DFT results

HSE06 run on cubic NaEuRhH6 (F-43m) finished: calculated minimum vertical gap between the valence and conduction bands = 1.49 eV
r²SCAN+U run on orthorhombic FeInO3 (Pnma) finished: calculated minimum vertical gap between the valence and conduction bands = 2.48 eV
r2SCAN run on rhombohedral CsPF6 (R-3) finished: calculated minimum vertical gap between the valence and conduction bands = 8.60 eV
HSE06 run on monoclinic PuTeCl (P2_1/m) finished: calculated minimum vertical gap between the valence and conduction bands = 1.87 eV
r²SCAN+U+rVV10 run on trigonal CsMn2SnBr8 (P-3) finished: calculated minimum vertical gap between the valence and conduction bands = 0.80 eV, calculated energy gap including spin-orbit interaction = 0.20 eV
HSE06 run on Na3LiRuO5 (P-1) finished: calculated minimum vertical gap between the valence and conduction bands = 1.55 eV
HSE06 run on trigonal HgPdTeO6 (P-31c) finished: calculated minimum vertical gap between the valence and conduction bands = 2.88 eV, calculated energy gap including spin-orbit interaction = 2.81 eV, calculated smallest same-k valence-to-conduction gap with SOC = 2.83 eV
r²SCAN+rVV10 run on triclinic C4H14B5NO11 (P-1) finished: calculated minimum vertical gap between the valence and conduction bands = 5.73 eV
HSE06 run on tetragonal SnSb4O12 (I4/mmm) finished: calculated minimum vertical gap between the valence and conduction bands = 2.65 eV, calculated energy gap including spin-orbit interaction = 2.55 eV, calculated smallest same-k valence-to-conduction gap with SOC = 2.66 eV
HSE06 run on rhombohedral Na2TlCeI6 (R3) finished: calculated minimum vertical gap between the valence and conduction bands = 3.88 eV
HSE06 run on C8H5BrO4 (P-1) finished: calculated minimum vertical gap between the valence and conduction bands = 4.13 eV, calculated energy gap including spin-orbit interaction = 4.03 eV
HSE06 run on monoclinic Pr6Ti2O6S7 (P2_1/m) (remark: 4f levels left out) finished: calculated minimum vertical gap between the valence and conduction bands = 2.02 eV
HSE06 run on (H3O)Cl (R3m) finished: calculated minimum vertical gap between the valence and conduction bands = 6.82 eV, calculated energy gap including spin-orbit interaction = 6.81 eV
HSE06 run on K3In2RhO6 (C2/m) finished: calculated minimum vertical gap between the valence and conduction bands = 3.52 eV, calculated energy gap including spin-orbit interaction = 3.30 eV
HSE06 run on monoclinic Cu2PdF8 (P2_1/c) finished: calculated minimum vertical gap between the valence and conduction bands = 2.84 eV
HSE06 run on monoclinic C12H10Br2FeN2O6 (P2_1/c) finished: calculated minimum vertical gap between the valence and conduction bands = 2.25 eV